Computed values

## scandium trialuminide (Pm-3m), Zr replacing Sc at the coherent twin interface with (111) twin plane
r2SCAN meta-GGA results
remark: not checked against measurements; the reference site may not be converged
segregation energy at the site closest to the fault plane (negative = bound): 0.095 eV
segregation energy at the lowest-energy site near the fault (negative = bound): 0.040 eV
change in fault energy per 1% of sites, estimated for a dilute random solid solution: 1.0 mJ/m²

## Nb (Im-3m), Ti migration by the vacancy mechanism, on Nb's site, paired with a vacancy of Nb
optB86b-vdW on r2SCAN geometries results
remark: the same calculation in r2SCAN missed its lab check on differences between solutes
activation energy of diffusion with equilibrium vacancies: 3.24 eV
Q at fixed vacancy concentration: 0.44 eV

## non-crystalline HfO2 carrying 6.7 OH per nm² of surface, surface Hf atom (bonded to 6 O, and to F of the adsorbate; 3.0 Å below the adsorbate-free surface's top heavy atom) beside reacted HF (split into F (on Hf) and H (on O)), adsorbed at an areal density of 0.84/nm²
r2SCAN ΔSCF on r2SCAN+rVV10 geometries results
remark: its lab check passed, but had no case like this; one small patch, and a learned potential made the glass; other products may be lower; less sure for a transition metal in a compound
ΔEB(Hf 4f7/2) relative to the substrate line: 0.60 eV
initial-state component of the Hf 4f7/2 binding energy shift with respect to the substrate line: 0.38 eV
core-hole screening contribution to the Hf 4f7/2 BE shift relative to the substrate signal: 0.22 eV

## F-substituted a-Al2O3 (initially bare, 0.9 O nm⁻² replaced, 2 F for each), 1.11 nm^2 surface supercell
HSE06//r2SCAN+rVV10 results
remark: a rebuilt layer, which a real surface needn't reach; one patch of a glass that a learned potential made; the slab may be too thin
vacuum-level shift ΔE_vac from the unmodified surface, with the slab-interior potential as reference: -0.07 eV